Zn₀.₆₇Mg₀.₃₃O in the flat-layer P6_3/mmc-type hexagonal structure (planarity imposed), 8.33% of cation sites occupied by Ca (0 GPa, Zn₂₈Mg₁₆Ca₄O₄₈ quasirandom supercell, single configuration) was studied in r²SCAN (remark: not checked against measurements), where its a-axis lattice constant equals 3.493 Å and its c equals 4.380 Å. A surface Co atom (bonded to 9 Co, and to C of the adsorbate; 0.1 Å above the adsorbate-free surface's top heavy atom; one of 2 alike) beside the adsorbed product of the step OMe* → O* + CH3* (earlier: OMe is adsorbed alone) on adsorbate-free Co (0001) facet (at a coverage of 1.19/nm²) was studied in r2SCAN on r2SCAN+rVV10 geometries (remark: the product may have lower forms), where its Q_Bader of Co (ground state) equals 0.11 e, its final-state Bader charge of Co, including the core-hole charge equals -0.01 e, its m_spin at the Co site (ground state) equals 1.77 Bohr magnetons and its on-site spin magnetic moment μ_s of Co (XPS final state, with core hole) equals 0.47 Bohr magnetons. N on O's site next to interstitial Li in wurtzite ZnO (P63mc) (charge +1, spin 1/2, about Cs symmetry, nucleus: Zn with 3 O at 1.91 to 2.08 Å, 1 N at 1.96 Å and 1 Li at 2.38 Å, 1.96 Å from the atom with the most spin, mean of 2 alike) was studied in PBEsol on HSE06 geometries, where its zinc-67 nuclear quadrupole coupling constant (NQCC) equals 25.6 MHz and its Voronoi spin population of the atom equals 0.012 electrons. Within r²SCAN, a Ga atom (bonded to 4 O; 3.30 Å from the defect) at an O vacancy holding two H (charge 0; as two H on metals; the missing O was bonded to 2 In, 1 Ga and 1 Zn; nearest metals Zn at 1.7 Å, Ga at 2.0 Å, In at 2.8 Å, In at 2.8 Å and In at 3.2 Å) in a-InGaZnO (In:Ga:Zn = 3:2:1) (remark: not checked against measurements; a learned potential made the glass; includes a lasting rearrangement of the glass; with the core hole its sign may differ) is found to have an initial-state Ga 1s core-level shift (CLS) from the mean Ga binding energy in the defect-free film of -0.05 eV and a change in the atom's initial-state Ga 1s binding energy on introducing the defect of 0.04 eV. Within r2SCAN+rVV10, one Ar atom in As₂Se₃ in the amorphous state (at the transition state in the bottleneck of one simulation cell, centered 1.73 Å from the nearest atom of the unperturbed glass, shortest contact Ar···As 3.21 Å) (remark: a learned potential made the glass; the top is approximate, as no saddle converged) is found to have a net charge on the Ar atom by Bader partitioning of -0.05 e, a maximum host-atom displacement of 1.54 Å and an E_strain (glass) of 0.73 eV. Zn adatom on a freestanding 2H-MoS₂ monolayer was studied in dielectric-dependent range-separated hybrid r2SCAN (remark: such values missed their lab check), where its trap level E_t − E_v (0/+) equals 0.79 eV, its trap depth E_c − E_t (0/+) equals 1.96 eV and its (+1/0) charge transition level relative to the vacuum level equals -5.87 eV. Within PBEsol, the band of the Si-Cl stretch of Cl bonded to Si (mixed with the skeletal bend at Si bonded to three Cl and two O; one mode per cell) at the reacting site after the step O-H* + SiCl4 → O-SiCl3* + HCl on hydroxyl-terminated monoclinic HfO₂(1̄11) with 2.3 terminal and 2.3 bridged OH per nm² (1.3 nm² supercell) (remark: such values missed their lab check in r2SCAN+rVV10; the product may have lower forms) is found to have a ν̃_harm of 495 1/cm. gaseous Ru(cyclo[CHCHCHCHN])(Si(OH)3) was studied in PBE0-D3(BJ)//ωB97X-D3(BJ), where its E_T − E_S equals 47.0 kJ/mol.